PBEsol gives a (110) slab of chalcopyrite LiInTe<sub>2</sub> (13.8 Å film) (remark: doubtful: it includes the strain energy of another functional's geometry) a surface energy per unit area of 0.33 J m⁻². r²SCAN gives a (10-10) slab of wurtzite AlP (13.4 Å film) (remark: doubtful: it includes the strain energy of another functional's geometry) a surface energy per unit area of 0.92 J m⁻². r²SCAN predicts that the (11-20) surface of HgZnSe2 in P3m1 (6.2 Å film) has an ionisation energy of 5.94 eV. rVV10 predicts that Sn<sub>2</sub>GeSb<sub>6</sub>S<sub>3</sub>Te<sub>9</sub> in Cm, monoclinic has a mean nearest-neighbour (NN) distance of germanium for a coordination number of 3 of 2.825 Å and a mean nearest-neighbour (NN) distance of tin for a coordination number of 3 of 3.008 Å. SevenNet-0 (machine-learned potential) predicts that a (110) slab of In<sub>2</sub>Si<sub>2</sub>O<sub>7</sub> in C2/m, monoclinic (10.4 Å film) has a surface energy per unit area of 0.73 J m⁻². PBEsol predicts that wurtzite BAs in P63mc (remark: doubtful) has an ε(0) of 9.8. MACE-MPA-0 (machine-learned potential) gives neutral interstitial nitrogen in Sc<sub>2</sub>InN<sub>3</sub> in P-3m1, trigonal (under +3% of biaxial strain in the (0001) plane ({111} on the underlying cubic axes), 24-atom cell, from the pure elements) a formation enthalpy of 2.71 eV. PBE predicts that fluorine on the oxygen site in a sheet of SnO (12.5% F) has an electron work function of 2.84 eV.